First-principles data

According to r²SCAN, tetragonal BaCu₂Ge₂ (P4/nmm, No. 129) has an ωp of 5.02 eV, a √⟨v_F²⟩ of 6.55 ×10⁵ m/s, an interconnect figure of merit ρλ of 13.1 ×10⁻¹⁶ Ω m², a lowest plasma frequency ωp of 3.38 eV, a ħω_p (max) of 5.67 eV and a ρλ product along the best axis of 10.4 ×10⁻¹⁶ Ω m².
According to r²SCAN, cubic ScMgRhCu (F-43m, No. 216) has a G-modulus of 33.8 GPa, a modulus of elasticity in tension of 92.0 GPa, a lateral contraction ratio ν of 0.36, a density of 6.17 g/cc, a B of 110 GPa and a universal elastic anisotropy (AU) of 1.0.
According to r²SCAN+rVV10, orthorhombic Ba₂CdThS₅ (Cmc2₁, No. 36) has a volume of 27.2 Å3/atom.
According to r²SCAN, tetragonal HoPaSi₂O₈ (I-4m2, No. 119) has a volume of 12.2 Å3/atom.
According to r²SCAN+rVV10, rhombohedral NaLuPo₂ (R-3m, No. 166) has a density-of-states mass of conduction electrons of 1.4 m0, an effective density of states at the conduction band edge at room temperature of 4.3e+19 cm^-3, a spacing of the two lowest CBs of 1.22 eV, a hole effective mass mp* of 0.41 m0, a DOS effective mass m*_DOS (holes) of 0.89 m0 and an effective valence band density of states (300 K) of 2.1e+19 cm^-3.
At the r²SCAN+rVV10 level, NdCl3·6H2O (P2/c) shows an elastic constant C44 of 6.9 GPa, an elastic constant C55 of 10.3 GPa, an elastic constant C66 of 12.4 GPa, an elastic constant C15 of 4.0 GPa, an elastic constant C25 of 1.4 GPa and an elastic constant C35 of -1.8 GPa.
At the r²SCAN+rVV10 level, monoclinic C₁₀H₁₃N₃O₇ (P2₁, No. 4) shows a density-of-states mass of conduction electrons of 11 m0, an effective density of states at the conduction band edge at room temperature of 8.6e+20 cm^-3, a spacing of the two lowest CBs of 0.00 eV, a hole effective mass mp* of 14 m0, a DOS effective mass m*_DOS (holes) of 8.4 m0 and an effective valence band density of states (300 K) of 6.1e+20 cm^-3.
According to r²SCAN, trigonal SrTiV₂O₈ (P-3m1, No. 164) has a bulk modulus B of 83 GPa.
According to r²SCAN, tetragonal PdPtCu₆ (P4/mmm, No. 123) has a nearest-neighbour Cu–Cu distance of 2.60 angstrom, a shortest Pd–Cu bond length of 2.60 angstrom and a shortest Pt–Cu bond length of 2.60 angstrom.
According to r²SCAN+U, tetragonal Mn₂CrF₆ (P4₂/mnm, No. 136) has a TN of 33 K, a magnetic transition temperature from mean-field theory (MFT) of 50 K, a Curie–Weiss θ of -39 K, a width of the magnon spectrum of 6.1 meV, a maximum magnon velocity v_max of 1.5 km s⁻¹ and a smallest spin wave velocity of 1.0 km s⁻¹.
According to r²SCAN+U, monoclinic UPu₂F₈ (C2/m, No. 12) has an occupation n_5f per Pu atom of 5.6, a plutonium 5f band centre (filled states only, Fermi level at zero) of -1.45 eV, an occupation n_2p per F atom of 5.5 and a fluorine 2p band centre (filled states only, Fermi level at zero) of -7.83 eV.
According to r²SCAN, hexagonal Ti₂PdPtAl₂ (P-6m2, No. 187) has a N(EF) of 0.46 per eV per atom.
According to r²SCAN+U shifted to the HSE06 gap, monoclinic Pb₂Ni(PO₄)₂ (P2₁/c, No. 14) has a static refractive index n(0) of 1.91, an ε_inf of 3.64, a n at 589 nm of 1.94, a birefringence Δn at long wavelengths of 0.003, a birefringence at 589 nm of 0.002 and a νd of 36.
At the r²SCAN level, monoclinic La₃Pt₂Zn₄ (C2/m, No. 12) shows a mean La Bader volume of 22.3 Å3, a mean Pt Bader volume of 28.5 Å3 and a mean Zn Bader volume of 19.5 Å3.
At the r²SCAN level, orthorhombic Na₂TlYF₈ (Pmmm, No. 47) shows an Y-site Vzz of 2.14 ×10²¹ V/m² and an EFG asymmetry (Y) of 0.23.
According to r²SCAN, orthorhombic Hf₂ZrAlN (Cmcm, No. 63) has an elastic constant C11 of 294 GPa, an elastic constant C12 of 99.8 GPa, an elastic constant C13 of 106 GPa, an elastic constant C22 of 259 GPa, an elastic constant C23 of 90.6 GPa and an elastic constant C33 of 277 GPa.
According to r²SCAN+rVV10, monoclinic SrCaCe₂As₄ (P2/m, No. 10) has a magnitude of CQ(Ca) of 0.508 MHz and a highest zero-field quadrupole resonance frequency of the Ca nuclei of 0.109 MHz.
According to r²SCAN, Ba2CaMg3Sn4 (P-4m2) has a reflectance at 450 nm of 49 %, a reflectance at 550 nm of 48 %, a reflectance at 633 nm of 45 % and a reflectance at 650 nm of 45 %.
According to r²SCAN+rVV10, rhombohedral SrOsCl₆ (R-3m, No. 166) has a mean local plus induced spin moment per Os atom of 2 Bohr magnetons.
At the r²SCAN+U level, cubic Ba₂YCrO₆ (Fm-3m, No. 225) shows a valence band edge splitting ΔEv between spin channels of 0.35 eV and a spin splitting between the conduction band edges of 0.92 eV.
According to r²SCAN+rVV10, CsSbH2Cl8 (P-1) has an effective mass of holes normal to the (100) plane of 3.3 m0, a mh* at 15° from [011] of 9.2 m0 and a mh* at 2° from [01−1] of 14 m0.
At the r²SCAN level, orthorhombic Zr₆In₅Ga (Immm, No. 71) shows an ε1 at 633 nm of 3.0 and an optical dielectric constant (imaginary part, 633 nm) of 17.
According to r²SCAN, CsV3O8 (P21/m) has an effective electron mass in the b direction of 1.8 m0 and an electron mass parallel to the a-axis of 2.4 m0.
At the r²SCAN level, ZrRhAl (P-62m) shows a N(EF) of 0.56 per eV per atom.